Computed values

GaIn4As2N3 in C2/m was studied in DFT (r2SCAN) (remark: doubtful: the cell and its end members may not have kept one structure), where its alloy formation enthalpy from the I4/m parent compounds In4GaN5 and In4GaAs5 equals 224.1 meV/atom.
Within DFT (r2SCAN), GaIn4As4N in I4/m (remark: doubtful: the cell and its end members may not have kept one structure) is found to have an alloy formation enthalpy from the I4/m parent compounds In4GaN5 and In4GaAs5 of 102.2 meV/atom.